Calculated properties

Task: estimate the rev-vdW-DF2//r2SCAN+rVV10 result for the reaction NH3(g) → N(surface) + 3/2 H2(g) on initially bare Nb(110), after adsorbing 6.5 N per nm² (0.92 nm² cell) (remark: r2SCAN+rVV10 missed its lab check; a rebuilt layer, which a real surface needn't reach).
Answer: cumulative average reaction energy up to this coverage, starting from zero -1.84 eV

Task: estimate the rev-vdW-DF2//r2SCAN+rVV10 result for the reaction H(surface) + HF(g) → F(surface) + H2(g) on (2×1) Ge(100) with H on every dimer atom, one each, after 0.8 nm⁻² of the H is displaced by F (surface unit cell of 1.28 nm²) (remark: r2SCAN+rVV10 missed its lab check on metals).
Answer: cumulative average reaction energy up to this coverage, starting from zero -0.38 eV

Q: What does RPBE//r2SCAN+rVV10 give for the reaction F(g) → F(surface) on initially bare cubic TaN(100), after adsorbing 2.6 F per nm² (0.77 nm² cell) (remark: not checked against measurements; the starting surface has a lower form)?
A: The cumulative average reaction energy up to this coverage, starting from zero is -5.30 eV.

Q: What does rev-vdW-DF2//r2SCAN+rVV10 give for the reaction Cl(g) → Cl(surface) on W(110) precovered with 0.5 ML O in threefold hollow sites (2×1), with 3.5 Cl/nm² then adsorbed (surface unit cell of 1.13 nm²) (remark: r2SCAN+rVV10 missed its lab check)?
A: The cumulative average reaction energy up to this coverage, starting from zero is -3.79 eV.

Q: What does r2SCAN+rVV10 give for the reaction HF(g) → F(surface) + 1/2 H2(g) on gold (111) surface, bare before adsorption, with 1.1 × 10¹⁴ F atoms/cm² adsorbed (surface unit cell of 0.87 nm²) (remark: this method missed its lab check)?
A: The cumulative average reaction energy up to this coverage, starting from zero is 0.77 eV.

Q: What does RPBE//r2SCAN+rVV10 give for the reaction OH(surface) + HBr(g) → Br(surface) + H2O(g) on reconstructed hydroxylated tetragonal SrTiO3(001), SrO-terminated, with OH bridging two Sr and lattice OH, after replacing 6.6 OH per nm² by Br (surface unit cell of 1.21 nm²) (remark: not checked against measurements; a rebuilt layer, which a real surface needn't reach)?
A: The cumulative average reaction energy up to this coverage, starting from zero is -0.73 eV and the average reaction energy from 5.0 per nm² to this coverage is -0.37 eV.

Task: estimate the rev-vdW-DF2//r2SCAN+rVV10 result for the reaction HCl(g) → HCl(surface, split or whole) on initially adsorbate-free Si(111)-(2×2) with adatoms and rest atoms, bearing 3.9 adsorbed HCl per nm² (surface unit cell of 1.53 nm²) (remark: r2SCAN+rVV10 missed its lab check on metals; a rebuilt layer, which a real surface needn't reach).
Answer: cumulative average reaction energy up to this coverage, starting from zero -2.52 eV and average reaction energy from 2.0 per nm² to this coverage -2.38 eV

Task: estimate the rev-vdW-DF2//r2SCAN+rVV10 result for the reaction HBr(g) → Br(surface) + 1/2 H2(g) on 1.9 Br/nm² adsorbed on the initially bare 4H-SiC (11-20) surface (surface unit cell of 1.07 nm²) (remark: r2SCAN+rVV10 missed its lab check on metals).
Answer: cumulative average reaction energy up to this coverage, starting from zero -1.39 eV